Crystal, Space group, System, Theory, Association energy (positive if bound) for Zr_Hf⁰ + V_O²⁺ ⇌ (Zr_Hf–V_O)²⁺ [eV], Association energy (positive if bound) for Zr_Hf⁰ + V_O¹⁺ ⇌ (Zr_Hf–V_O)¹⁺ [eV], Association energy (positive if bound) for Zr_Hf⁰ + V_O⁰ ⇌ (Zr_Hf–V_O)⁰ [eV], Association energy (positive if bound) for Zr_Hf⁰ + V_O¹⁻ ⇌ (Zr_Hf–V_O)¹⁻ [eV], Association energy (positive if bound) for Zr_Hf⁰ + V_O²⁻ ⇌ (Zr_Hf–V_O)²⁻ [eV]
HfO2, Pca21, Zr on Hf's site next to a vacancy of O, DFT-HSE06, 0.01, 0.05, 0.09, 0.21, 0.31